Calculated properties

gaseous As(OEt)3, name: triethoxyarsine; r2SCAN-D4//ωB97X-D3(BJ) (remark: not checked against measurements); vertical ionization energy 8.87 eV; adiabatic ionization energy 8.38 eV
gaseous IrCl2Br2, name: dibromodichloroiridium; r2SCAN-D4//ωB97X-D3(BJ) (remark: not checked against measurements; a ground state's spin is unsure); vertical ionization energy 8.90 eV; adiabatic ionization energy 8.67 eV; vertical electron affinity 3.22 eV; adiabatic electron affinity 4.28 eV